Relaxed structures from a DFT study of Zn on Nb's site at the 1/2⟨111⟩ edge dislocation in Nb (Im-3m)

They can include metastable forms and reference structures, such as a clean host or a free molecule. Learned potentials proposed many of the starting structures, and made any amorphous part.

The defect in the dipole's cell (Nb413Zn), relaxed in PBEsol with the first 230 atoms held:
414
Lattice="32.6508 0 0 0.5205 27.8185 -2.6723 0 0 8.0168" pbc="T T T"
Nb 25.284 17.039 -1.354
Nb 22.582 17.095 -1.353
Nb 23.793 21.912 -1.389
Nb 20.648 22.086 -1.402
Nb 17.668 22.239 -1.383
Nb 23.89 26.363 -1.35
Nb 20.927 26.477 -1.362
Nb 17.927 26.644 -1.361
Nb 14.924 26.809 -1.356
Nb 19.906 17.304 -1.349
Nb 17.246 17.505 -1.334
Nb 26.84 26.405 -1.327
Nb 3.302 5.685 -0.053
Nb 6.39 5.885 -0.086
Nb 21.847 19.557 -0.133
Nb 19.237 19.814 -0.052
Nb 19.835 24.319 -0.05
Nb 24.354 0.816 -0.009
Nb 21.44 0.858 -0.006
Nb 27.271 0.87 -0.011
Nb 18.482 0.978 -0.004
Nb 15.481 1.141 0.003
Nb 12.477 1.31 0.004
Nb 21.5 5.403 -0.008
Nb 24.36 5.384 -0.013
Nb 27.224 5.407 -0.016
Nb 18.624 5.462 0.002
Nb 30.104 5.469 -0.021
Nb 0.351 5.561 -0.037
Nb 15.724 5.557 0.021
Nb 12.765 5.692 0.037
Nb 21.573 10.046 -0.038
Nb 24.371 10.016 -0.019
Nb 27.172 10.042 0.006
Nb 18.805 10.137 -0.041
Nb 29.946 10.129 0.016
Nb 16.091 10.279 -0.03
Nb 13.425 10.468 -0.014
Nb 24.377 14.71 -0.019
Nb 21.621 14.776 -0.034
Nb 27.14 14.761 -0.001
Nb 18.927 14.946 -0.017
Nb 16.256 15.135 0.001
Nb 24.396 19.438 -0.031
Nb 25.882 24.14 0.009
Nb 22.866 24.154 -0.032
Nb 16.822 24.494 -0.044
Nb 9.659 5.895 0.06
Nb 4.67 8.166 1.25
Nb 7.227 8.385 1.241
Nb 20.5 3.145 1.339
Nb 23.394 3.094 1.328
Nb 26.281 3.11 1.319
Nb 17.57 3.249 1.349
Nb 29.187 3.184 1.31
Nb 32.135 3.3 1.299
Nb 2.482 3.455 1.286
Nb 5.515 3.633 1.29
Nb 8.533 3.694 1.328
Nb 20.587 7.726 1.312
Nb 23.418 7.691 1.316
Nb 26.255 7.699 1.328
Nb 29.085 7.746 1.334
Nb 17.778 7.8 1.318
Nb 31.895 7.833 1.331
Nb 15.009 7.916 1.344
Nb 2.006 7.959 1.305
Nb 20.691 12.442 1.295
Nb 23.449 12.367 1.309
Nb 26.223 12.377 1.333
Nb 28.975 12.471 1.346
Nb 17.977 12.588 1.302
Nb 15.299 12.77 1.318
Nb 23.482 17.05 1.316
Nb 26.185 17.077 1.317
Nb 20.791 17.225 1.321
Nb 18.135 17.444 1.333
Nb 24.929 21.908 1.348
Nb 21.684 22.006 1.252
Nb 18.651 22.197 1.285
Nb 21.92 26.427 1.311
Nb 24.873 26.358 1.333
Nb 27.831 26.449 1.347
Nb 18.929 26.586 1.311
Nb 15.924 26.755 1.314
Nb 14.587 3.4 1.363
Nb 11.556 3.588 1.361
Nb 12.324 8.103 1.392
Nb 9.76 8.363 1.449
Nb 22.695 19.476 2.53
Nb 31.067 5.497 2.647
Nb 1.327 5.598 2.631
Nb 4.307 5.744 2.611
Nb 7.445 5.911 2.619
Nb 22.504 10.029 2.639
Nb 19.723 10.1 2.63
Nb 16.988 10.227 2.637
Nb 22.532 14.739 2.639
Nb 19.82 14.884 2.649
Nb 20.125 19.745 2.602
Nb 17.428 19.921 2.644
Nb 20.848 24.253 2.623
Nb 17.82 24.44 2.623
Nb 22.415 0.834 2.666
Nb 25.322 0.824 2.663
Nb 19.474 0.93 2.667
Nb 28.252 0.904 2.662
Nb 16.484 1.085 2.673
Nb 13.477 1.254 2.675
Nb 19.585 5.438 2.669
Nb 22.454 5.392 2.662
Nb 25.314 5.388 2.658
Nb 28.182 5.424 2.655
Nb 16.697 5.521 2.687
Nb 13.761 5.641 2.702
Nb 10.708 5.841 2.738
Nb 25.306 10.019 2.662
Nb 28.101 10.064 2.683
Nb 30.86 10.171 2.688
Nb 14.311 10.4 2.653
Nb 11.655 10.622 2.663
Nb 25.303 14.714 2.66
Nb 17.146 15.073 2.667
Nb 25.23 19.433 2.723
Nb 23.873 24.131 2.653
Nb 26.89 24.174 2.693
Nb 5.519 8.267 3.889
Nb 22.733 21.94 3.919
Nb 21.468 3.121 4.008
Nb 24.356 3.092 3.997
Nb 27.246 3.13 3.988
Nb 18.552 3.208 4.018
Nb 30.165 3.218 3.98
Nb 0.478 3.348 3.967
Nb 15.587 3.345 4.031
Nb 12.568 3.525 4.036
Nb 6.523 3.672 3.973
Nb 9.539 3.677 4.014
Nb 21.529 7.71 3.985
Nb 24.364 7.689 3.992
Nb 27.2 7.711 4.003
Nb 18.711 7.77 3.987
Nb 30.025 7.771 4.008
Nb 0.172 7.871 3.996
Nb 15.926 7.873 4.006
Nb 2.905 8.016 3.965
Nb 13.208 8.029 4.043
Nb 8.07 8.384 3.988
Nb 21.606 12.408 3.969
Nb 24.373 12.36 3.989
Nb 27.144 12.4 4.012
Nb 18.876 12.534 3.97
Nb 16.19 12.708 3.986
Nb 24.383 17.029 3.989
Nb 21.682 17.154 3.994
Nb 19.022 17.378 4
Nb 16.354 17.561 4.016
Nb 19.643 22.148 3.95
Nb 16.693 22.278 3.967
Nb 22.907 26.388 3.986
Nb 25.856 26.374 4.014
Nb 19.931 26.53 3.982
Nb 16.925 26.699 3.984
Nb 10.613 8.295 4.126
Nb 26.003 21.923 4.066
Nb 23.555 19.439 5.239
Nb 20.999 19.66 5.246
Nb 23.385 0.819 5.338
Nb 26.294 0.843 5.334
Nb 20.46 0.89 5.339
Nb 29.24 0.946 5.333
Nb 17.484 1.03 5.343
Nb 14.479 1.197 5.348
Nb 20.543 5.418 5.339
Nb 23.407 5.386 5.333
Nb 26.268 5.395 5.329
Nb 29.142 5.445 5.326
Nb 32.032 5.528 5.313
Nb 2.31 5.639 5.299
Nb 5.342 5.82 5.266
Nb 23.437 10.02 5.318
Nb 26.24 10.027 5.343
Nb 20.645 10.069 5.304
Nb 17.893 10.18 5.306
Nb 15.199 10.337 5.321
Nb 12.541 10.544 5.335
Nb 23.452 14.719 5.317
Nb 26.226 14.729 5.34
Nb 20.717 14.826 5.315
Nb 18.036 15.011 5.334
Nb 18.34 19.873 5.304
Nb 24.876 24.126 5.34
Nb 21.859 24.197 5.301
Nb 18.825 24.383 5.294
Nb 15.83 24.543 5.306
Nb 17.661 5.49 5.352
Nb 14.746 5.596 5.37
Nb 11.752 5.76 5.393
Nb 8.58 5.912 5.356
Nb 29.026 10.093 5.359
Nb 31.768 10.217 5.36
Nb 26.088 19.455 5.444
Nb 31.147 3.257 6.648
Nb 1.477 3.4 6.634
Nb 3.794 8.084 6.621
Nb 6.368 8.347 6.551
Nb 22.526 12.383 6.646
Nb 19.78 12.485 6.64
Nb 22.432 3.104 6.676
Nb 25.318 3.097 6.667
Nb 19.529 3.174 6.687
Nb 28.215 3.155 6.657
Nb 16.581 3.294 6.699
Nb 13.58 3.459 6.709
Nb 10.547 3.64 6.699
Nb 7.53 3.692 6.659
Nb 19.647 7.746 6.658
Nb 22.473 7.699 6.658
Nb 25.31 7.691 6.669
Nb 28.143 7.726 6.677
Nb 16.848 7.834 6.669
Nb 30.961 7.8 6.679
Nb 1.093 7.912 6.66
Nb 14.101 7.968 6.701
Nb 8.903 8.386 6.742
Nb 25.299 12.364 6.67
Nb 28.062 12.431 6.688
Nb 17.082 12.647 6.652
Nb 14.409 12.833 6.669
Nb 11.458 8.194 6.768
Nb 27.98 17.199 -1.356
Nb 30.641 17.417 -1.368
Nb 0.688 17.595 -1.378
Nb 3.421 17.734 -1.37
Nb 6.192 17.785 -1.361
Nb 14.756 22.344 -1.363
Nb 11.874 22.408 -1.351
Nb 11.952 26.942 -1.354
Nb 9.031 27 -1.352
Nb 14.546 17.658 -1.319
Nb 8.989 17.804 -1.334
Nb 11.789 17.762 -1.317
Nb 27.055 21.978 -1.278
Nb 30.11 22.168 -1.315
Nb 3.304 22.341 -1.333
Nb 33.061 22.266 -1.326
Nb 6.153 22.429 -1.347
Nb 9.007 22.429 -1.344
Nb 29.827 26.546 -1.327
Nb 32.832 26.705 -1.332
Nb 3.172 26.856 -1.345
Nb 6.12 26.97 -1.349
Nb 30.233 0.992 -0.014
Nb 0.582 1.145 -0.024
Nb 3.585 1.308 -0.03
Nb 6.559 1.437 -0.031
Nb 9.506 1.444 -0.004
Nb 32.67 10.27 0.012
Nb 2.694 10.45 0.002
Nb 5.356 10.671 -0.003
Nb 10.759 10.691 -0.009
Nb 8.058 10.794 -0.006
Nb 29.844 14.926 -0.015
Nb 32.52 15.117 -0.027
Nb 2.566 15.301 -0.03
Nb 13.564 15.307 0.016
Nb 5.292 15.42 -0.028
Nb 10.827 15.429 0.014
Nb 8.05 15.478 -0.012
Nb 29.542 19.785 0.022
Nb 32.249 19.931 -0.014
Nb 2.398 20.038 -0.028
Nb 16.509 19.963 -0.016
Zn 5.232 20.1 -0.018
Nb 8.071 20.13 -0.007
Nb 10.915 20.113 0.005
Nb 13.716 20.062 0.001
Nb 28.917 24.283 0.028
Nb 31.941 24.451 0.02
Nb 2.265 24.573 0.007
Nb 13.859 24.625 -0.031
Nb 5.172 24.674 -0.002
Nb 8.05 24.71 -0.013
Nb 10.942 24.701 -0.021
Nb 26.94 19.526 0.102
Nb 31.684 12.63 1.341
Nb 1.712 12.818 1.332
Nb 4.396 13 1.316
Nb 12.623 12.961 1.338
Nb 7.131 13.109 1.319
Nb 9.902 13.094 1.34
Nb 28.867 17.276 1.316
Nb 31.53 17.48 1.302
Nb 1.585 17.635 1.292
Nb 15.454 17.613 1.349
Nb 4.331 17.744 1.297
Nb 7.109 17.822 1.309
Nb 9.911 17.805 1.344
Nb 1.367 22.305 1.334
Nb 15.721 22.312 1.302
Nb 4.244 22.399 1.332
Nb 7.09 22.409 1.32
Nb 9.947 22.418 1.325
Nb 12.829 22.392 1.322
Nb 30.827 26.602 1.344
Nb 1.18 26.761 1.334
Nb 4.161 26.906 1.324
Nb 12.934 26.903 1.318
Nb 7.094 26.988 1.32
Nb 9.999 26.989 1.317
Nb 12.71 17.734 1.359
Nb 28.099 22.056 1.377
Nb 31.095 22.208 1.355
Nb 1.583 1.198 2.645
Nb 4.58 1.356 2.639
Nb 7.54 1.459 2.649
Nb 0.759 15.177 2.643
Nb 3.46 15.325 2.65
Nb 6.204 15.454 2.639
Nb 0.556 19.971 2.641
Nb 3.359 20.059 2.604
Nb 14.838 24.586 2.638
Nb 11.911 24.681 2.649
Nb 31.232 1.038 2.653
Nb 10.489 1.405 2.675
Nb 0.913 10.323 2.681
Nb 3.578 10.525 2.67
Nb 6.257 10.728 2.668
Nb 8.96 10.784 2.667
Nb 28.047 14.808 2.669
Nb 30.734 14.989 2.652
Nb 14.464 15.255 2.684
Nb 11.744 15.397 2.689
Nb 8.988 15.46 2.673
Nb 27.785 19.626 2.744
Nb 30.437 19.846 2.683
Nb 14.65 20.034 2.671
Nb 6.167 20.114 2.675
Nb 9 20.128 2.664
Nb 11.835 20.101 2.68
Nb 29.93 24.345 2.7
Nb 32.935 24.499 2.687
Nb 3.224 24.638 2.686
Nb 6.131 24.689 2.659
Nb 9.023 24.73 2.662
Nb 3.492 3.517 3.958
Nb 29.884 12.519 4.018
Nb 32.58 12.693 4.011
Nb 2.603 12.881 4.001
Nb 13.517 12.898 4.004
Nb 5.299 13.05 3.987
Nb 8.055 13.117 3.999
Nb 10.817 13.063 4.016
Nb 27.088 17.132 3.987
Nb 29.754 17.353 3.984
Nb 32.429 17.539 3.97
Nb 2.511 17.695 3.964
Nb 13.631 17.701 4.028
Nb 5.26 17.776 3.977
Nb 8.037 17.821 4.004
Nb 10.853 17.785 4.024
Nb 29.112 22.118 4.038
Nb 32.079 22.243 4.022
Nb 2.345 22.326 4.001
Nb 5.198 22.397 4
Nb 8.036 22.419 4.004
Nb 10.912 22.42 3.996
Nb 13.794 22.369 3.987
Nb 28.826 26.497 4.018
Nb 31.83 26.656 4.014
Nb 2.182 26.808 4.003
Nb 5.143 26.943 3.996
Nb 13.927 26.86 3.99
Nb 8.059 26.998 3.992
Nb 10.972 26.97 3.99
Nb 32.23 1.094 5.323
Nb 2.584 1.254 5.317
Nb 5.572 1.404 5.31
Nb 11.482 1.361 5.348
Nb 8.523 1.461 5.332
Nb 1.805 10.384 5.349
Nb 4.465 10.6 5.341
Nb 9.859 10.743 5.338
Nb 7.158 10.776 5.337
Nb 28.949 14.864 5.336
Nb 31.628 15.055 5.321
Nb 1.656 15.234 5.311
Nb 4.384 15.394 5.32
Nb 7.141 15.442 5.317
Nb 31.348 19.893 5.338
Nb 1.478 20.004 5.325
Nb 15.585 20.002 5.336
Nb 4.29 20.083 5.304
Nb 12.779 20.084 5.345
Nb 7.106 24.73 5.325
Nb 9.981 24.715 5.328
Nb 12.882 24.657 5.317
Nb 15.363 15.196 5.351
Nb 12.658 15.355 5.362
Nb 9.909 15.45 5.352
Nb 28.655 19.713 5.386
Nb 7.101 20.12 5.376
Nb 9.935 20.123 5.356
Nb 27.905 24.223 5.371
Nb 30.938 24.4 5.369
Nb 1.268 24.549 5.353
Nb 4.208 24.639 5.356
Nb 4.505 3.579 6.63
Nb 30.787 12.574 6.689
Nb 0.82 12.753 6.681
Nb 3.496 12.945 6.668
Nb 11.724 13.014 6.688
Nb 6.211 13.086 6.661
Nb 8.983 13.112 6.68
